With r2SCAN, we obtain for VW (Pm-3m) a volume of 14.4 Å³/atom.

Calculations on rhombohedral Ta4V2Re4O29 (R32) with r2SCAN+rVV10 yield a density of 6.59 g/cm³, an energy above competing phases of 47 meV/atom and a cohesive energy of 6.34 eV/atom.

With HSE06, we obtain for orthorhombic SrCaCdF6 (Imm2) a computed band gap of 7.10 eV.

Calculations on KYbP2O7·2H2O (P21/c) with r2SCAN (remark: the magnetic order is undecided) yield a net magnetic moment of 0.06 μB/atom.

Calculations on orthorhombic Sc2Se (Pnma) with r2SCAN yield an elongation of the equilibrium shape of 1.05, a flatness of the equilibrium shape of 1.11, a share of the equilibrium shape on its main form of face of 32 %, a mean surface energy of the equilibrium shape of 0.96 J/m², a formation energy of a 5 nm particle of -0.980 eV per atom and a sphericity of the equilibrium shape of 0.95.

Calculations on Ba2Sr6YbS9 (P-31m) with r2SCAN+rVV10 yield a volume of 27.8 Å³/atom.

Calculations on orthorhombic Mn3Ni5 (Cmmm) with r2SCAN yield a spin polarisation of the current, negative for the minority spin of 28 %, a lowest plasma frequency of any direction of 3.29 eV, a highest plasma frequency of any direction of 3.79 eV, a resistivity times mean free path of 13.6 10⁻¹⁶ Ω m², a resistivity times mean free path, along the best axis of 11.1 10⁻¹⁶ Ω m² and a resistivity times mean free path, along the worst axis of 17.7 10⁻¹⁶ Ω m².

With HSE06, we obtain for Li2MgO2 (Pmma) a computed band gap of 5.80 eV.

With r2SCAN, we obtain for triclinic Ba8Sr7Eu(O2)16 (P1) a bulk modulus of 77 GPa.

Calculations on tetragonal Mo31Rh5Al4 (P4/mmm) with r2SCAN yield a formation energy of -0.20 eV/atom.

Calculations on an orthorhombic MnSi2(001) slab (Fddd) with r2SCAN yield a surface energy of 0.88 J/m2.

With r2SCAN, we obtain for cubic MnFeCo2 (Fm-3m) a net magnetic moment of 2.27 μB/atom.

With HSE06, we obtain for orthorhombic MgZn(CN2)2 (I212121) a computed least direct gap of 5.27 eV.

Calculations on Zn2SiO4-II with HSE06 yield a computed least direct gap of 4.80 eV. Experiment gives Zn2SiO4 (willemite, R-3) a band gap of 5.4 eV.

With r2SCAN, we obtain for hexagonal Hf2In2N (P-6m2) a net magnetic moment of 0.00 μB/atom.

With the study of adsorption in HSE06 (starting from r2SCAN+rVV10's structures), we obtain for an orthorhombic CsTbMnS3(010) slab (Cmcm) an adsorption energy of CO by HSE06 of -0.11 eV.